DFT results

Formula; Symmetry; System; Method; Result
Sc2TiPd; P4/mmm; -; PBEsol; Debye temperature ΘD from the average sound velocity 356.2 K
Ta2In2C; R-3m; constrained to the Zr2In2C lattice; r2SCAN; DOS within ~0.2 eV of EF 0.397 states/eV per atom
NdIrAs; I41md; constrained to the NdIrP lattice; HSE06; calculated energy gap 0.00 eV
CoPdCu4Zn6; I4/mmm; -; r2SCAN; formation energy -0.13 eV atom⁻¹
La3RhTe2; I4/mmm; constrained to the La3RhSe2 lattice; PBEsol; DOS within ~0.2 eV of EF 0.891 states/eV per atom
Y4TiN5; I4/m; -; r2SCAN; formation energy -1.91 eV atom⁻¹
CdZrSi2O7; C2; -1.5% strain applied along the [100] axis; BEEF-vdW; directional harmonic mean hole mass ⟨1/mh*⟩⁻¹ 2.401 m₀
AuAgSi4P4; P2/c; -; PBEsol; average first-shell bond length around the Si site 2.279 Å